a-InGaZnO4, O atom (of those within 4 Å) whose 1s level changes most at an O vacancy holding one H (charge +1)
functional: HSE06 ΔSCF on r2SCAN geometries
remark: not checked against measurements; a learned potential made the glass; some sites aren't minima in HSE06; some sites include a lasting rearrangement of the glass
scatter (1σ) of the core-level O 1s binding-energy shift (over 48 sites): 0.39 eV

amorphous Ga-Zn oxide (Ga:Zn = 5:1), hydroxyl's O at interstitial H (charge -1; with two electrons trapped on metals)
functional: r2SCAN ΔSCF
remark: a learned potential made the glass; some sites may ionize in a larger cell; some sites include a lasting rearrangement of the glass; most sites are probably less stable than at charge +1
scatter (1σ) of the core-level O 1s binding-energy shift (over 8 sites): 0.73 eV

non-crystalline In-Zn oxide of metal composition In:Zn = 2:1, O atom (of those within 4 Å) whose 1s level changes most at an O vacancy (charge +2)
functional: LAK ΔSCF on r2SCAN geometries
remark: not checked against measurements; a learned potential made the glass; some sites include a lasting rearrangement of the glass
scatter (1σ) of the core-level O 1s binding-energy shift (over 8 sites): 0.36 eV

amorphous oxide with a metal composition of In:Ga:Zn = 5:1:6, O atom (of those within 4 Å) whose 1s level changes most at an O vacancy (charge +2)
functional: HSE06 ΔSCF on r2SCAN geometries
remark: not checked against measurements; a learned potential made the glass; some sites aren't minima in HSE06; some sites include a lasting rearrangement of the glass
scatter (1σ) of the core-level O 1s binding-energy shift (over 16 sites): 0.52 eV